Simulation summary

When a neutral indium vacancy defect (VIn) in InGa<sub>3</sub>N<sub>4</sub> [P3m1, trigonal] (32-atom cell) is calculated with DFT (PBEsol) (remark: doubtful: the moment doesn't fit the electron count, so bands are partly filled on this k-mesh), the total spin moment m<sub>s</sub> of the cell is 2 μB and the largest on-site spin moment is 0.346 μB.
We ran TASK on a neutral nitrogen vacancy defect (VN) in boron nitride (BN) [Fmm2, orthorhombic] (24-atom cell) and found that its total spin moment m<sub>s</sub> of the cell is 1 μB and its largest on-site spin moment is 0.049 μB.
We ran LAK on a substitutional tin impurity at the bismuth site (SnBi) in a sheet of MnBi<sub>2</sub>Te<sub>4</sub> (25% Sn) (remark: doubtful: the moment doesn't fit the electron count, so bands are partly filled on this k-mesh) and found that its total spin moment m<sub>s</sub> of the cell is 9.227 μB and its largest on-site spin moment is 4.360 μB.
We ran DFT (PBE) on a substitutional nickel impurity at the zinc site (NiZn) (site 1 of 3) in CdZn<sub>5</sub>O<sub>6</sub> [Pmm2, orthorhombic] (1 in 10) and found that its total spin moment m<sub>s</sub> of the cell is 2.063 μB and its largest on-site spin moment is 1.564 μB.
We ran DFT (PBEsol) on a neutral F interstitial in spinel ZnIn2O4 [Fd-3m] (28-atom cell) (remark: doubtful) and found that its total spin moment m<sub>s</sub> of the cell is 0.345 μB and its largest on-site spin moment is 0.063 μB.
When a substitutional mercury impurity at the gallium site (HgGa) (site 2 of 8) in Ga<sub>4</sub>Se<sub>3</sub>S [P3m1, trigonal] (12.5% Hg) is calculated with rev-vdW-DF2 (remark: doubtful), the total spin moment m<sub>s</sub> of the cell is 0.166 μB and the largest on-site spin moment is 0.077 μB.
When a substitutional lead impurity at the indium site (PbIn) in InAlAsSb [P3m1, trigonal] (1 in 9) is calculated with DFT (PBEsol) (remark: doubtful), the total spin moment m<sub>s</sub> of the cell is 0.199 μB and the largest on-site spin moment is 0.017 μB.
We ran DFT (PBEsol) on a neutral bismuth-on-thallium antisite defect (BiTl) in thallium bismuth selenide (TlBiSe<sub>2</sub>) [R-3m, rhombohedral] (28-atom cell) (remark: doubtful) and found that its total spin moment m<sub>s</sub> of the cell is 0.191 μB and its largest on-site spin moment is 0.036 μB.
We ran DFT (PBE) on a substitutional nitrogen impurity at the oxygen site (NO) in delafossite LaCuO<sub>2</sub> [R-3m, rhombohedral] (1 in 16) and found that its total spin moment m<sub>s</sub> of the cell is 1 μB and its largest on-site spin moment is 0.303 μB.
When a neutral N vacancy (site 1 of 2) in beta-Ge3N4 [P63/m] (28-atom cell) is calculated with DFT (PBEsol) (remark: doubtful), the total spin moment m<sub>s</sub> of the cell is 0.486 μB and the largest on-site spin moment is 0.039 μB.
When a substitutional manganese impurity at the iron site (MnFe) in ε-iron monosilicide [P2<sub>1</sub>3, cubic] (12.5% Mn) is calculated with mBJ, the total spin moment m<sub>s</sub> of the cell is 8.983 μB and the largest on-site spin moment is 2.359 μB.
When N substituting for O (next to 1 Sb) in Cs2BiSbO4 [C2] (25% N) is calculated with rSCAN, the total spin moment m<sub>s</sub> of the cell is 1 μB and the largest on-site spin moment is 0.327 μB.
We ran DFT (PBE) on a substitutional indium impurity at the germanium site (InGe) in Ge<sub>3</sub>Si<sub>3</sub>N<sub>8</sub> [P-6, hexagonal] (1 in 6) (remark: doubtful: the moment doesn't fit the electron count, so bands are partly filled on this k-mesh) and found that its total spin moment m<sub>s</sub> of the cell is 0.844 μB and its largest on-site spin moment is 0.100 μB.
We ran r2SCAN+rVV10 on Y substituting for Hf in HfO2 [P42/nmc] (under +0.75% of biaxial strain in the (001) plane, 1 in 8) and found that its total spin moment m<sub>s</sub> of the cell is 1 μB and its largest on-site spin moment is 0.078 μB.
When Br substituting for Se in WMo3S6Se2 [Pmm2] (1 in 4) is calculated with r2SCAN+D3(BJ) (remark: doubtful: the moment doesn't fit the electron count, so bands are partly filled on this k-mesh), the total spin moment m<sub>s</sub> of the cell is 0.567 μB and the largest on-site spin moment is 0.179 μB.
We ran SCAN on a substitutional zinc impurity at the aluminum site (ZnAl) in In<sub>3</sub>AlO<sub>6</sub> [R3, rhombohedral] (1 in 4) and found that its total spin moment m<sub>s</sub> of the cell is 1 μB and its largest on-site spin moment is 0.110 μB.